CdIr2Sn2 in P-3m1, +2% biaxial strain in the (0001) plane / CHGNet 0.3.0 (machine-learned potential) / E(ε) − E(0) 2.722 meV atom⁻¹ / average in-plane stress (tensile positive) 0.625 GPa
InGaSe2 in C2/c / DFT-r2SCAN / hole effective mass (harmonic mean over directions) 0.439 m_0
orthorhombic tantalum disilicide (TaSi$_{2}$) in Fddd, no. 70 / DFT-r2SCAN / minimum optical phonon frequency ω$_{min}$ at the Γ point (imaginary modes negative) 151.5 cm-1
rhombohedral La$_{3}$InCu$_{4}$O$_{8}$ in R$\bar{3}$m, no. 166 / vdW-DF (remark: doubtful) / hole effective mass (harmonic mean over directions) 2.107 m_0
tetragonal ordered Ca$_{2}$IrIn$_{0.5}$Ga$_{0.5}$N in I4/mmm, no. 139 / MACE-MPA-0 (machine-learned potential) (remark: doubtful: the cell and its end members may not have kept one structure) / mixing energy relative to Ca$_{2}$IrInN and Ca$_{2}$IrGaN in the P4/mmm structure 4.042 meV atom⁻¹
Ba4O3 in P-43m, +1.2% biaxial strain in the (111) plane / DFT-HSE06 / computed VBM–CBM gap 0.4 eV
orthorhombic barium germanate (BaGeO$_{3}$) in P2$_{1}$2$_{1}$2$_{1}$, no. 19 / r²SCAN+D3(BJ)-ATM (remark: doubtful: it includes the strain energy of another functional's geometry) / E$_{f}$ -2.5 eV atom⁻¹
monoclinic AlNbO4 in C2/m, +2% biaxial strain in the (001) plane, other dimensions held / DFT-PBEsol / E(ε) − E(0) 12.45 meV atom⁻¹ / average in-plane stress (tensile positive) 8.066 GPa